Calculated properties

Sc2Al3B3N8 (Pm), 8 GPa
functional: DFT (PBEsol)
effective mass of electrons: 1.23 m_0

W2MoO9 (Cmmm), [010] axis strained uniaxially by +0.75%
functional: vdW-DF2
remark: doubtful: the gap is so narrow that the bands may be inverted
effective mass of electrons: 0.23 m_0

Sc4InN5 (R-3m), [11-20] axis strained uniaxially by +0.75%
functional: r2SCAN meta-GGA
remark: doubtful
effective mass of electrons: 0.42 m_0

tetragonal cesium lead iodide, -2% isotropic strain within the (001) plane
functional: DFT (PBE)
effective mass of electrons: 0.20 m_0

GeSi5 (Pmma)
functional: DFT (PBE)
remark: doubtful
effective mass of electrons: 0.27 m_0

GeTi2SnO6 (P4/mmm)
functional: DFT (PBEsol)
remark: doubtful
effective mass of electrons: 0.62 m_0

antimony telluride, 2D sheet, in-plane uniaxial ε = +2%, ⊥ shortest lattice translation
functional: DFT-LDA
effective mass of electrons: 0.10 m_0

SnGeO4 (P-421m)
functional: DFT-LDA
effective mass of electrons: 0.20 m_0

orthorhombic SiS2 (Ibam)
functional: DFT-LDA
effective mass of electrons: 0.87 m_0

Cs2Au4CdS4 (Ibam)
functional: vdW-DF-cx
effective mass of electrons: 0.35 m_0

Hf2ZrSiO8 (I-4m2), +1.5% equibiaxial strain in (001), other strain components zero
functional: vdW-DF-cx
effective mass of electrons: 0.59 m_0

ZrGeSi2O8 (I-4), +0.75% isotropic strain within the (001) plane
functional: DFT (PBEsol)
effective mass of electrons: 0.42 m_0

Ag6AsPS6 (R3), +1.2% uniaxial strain along [0001]
functional: DFT (PBEsol)
effective mass of electrons: 0.45 m_0

Mg2SiSe6S, 2D sheet
functional: vdW-DF
effective mass of electrons: 0.34 m_0

layered Li2MnO3, [010] axis strained uniaxially by -0.8%
functional: DFT-LDA
remark: doubtful
effective mass of electrons: 3.17 m_0

Sr3Hf2SnO9 (P4/mmm)
functional: LAK
effective mass of electrons: 0.45 m_0

Li2ScBiS4 (C2/m)
functional: vdW-DF
remark: doubtful
effective mass of electrons: 1.23 m_0

Al5PAs2Sb2 (Cm), +1.2% uniaxial strain along [001]
functional: PBE+D3(BJ)
remark: doubtful
effective mass of electrons: 0.36 m_0

Li2TaNbO6 (P4/m)
functional: r2SCAN meta-GGA
effective mass of electrons: 0.48 m_0

MnSe2O6 (P21/c), [001] axis strained uniaxially by +1.5%
functional: DFT (PBEsol)
effective mass of electrons: 1.69 m_0

SnSiO4 (C2), -3% equibiaxial strain in (001), other strain components zero
functional: DFT (PBE)
effective mass of electrons: 0.64 m_0

InGaO3 (R-3), +1.6% biaxial strain in the (0001) plane
functional: PBE+D3(BJ)
effective mass of electrons: 0.17 m_0

Bi2ScSbTe6, sheet
functional: r2SCAN meta-GGA
effective mass of electrons: 0.25 m_0

Hf2N2S (P63/mmc), -4.5% equibiaxial strain in (0001), other strain components zero
functional: RPBE
effective mass of electrons: 0.40 m_0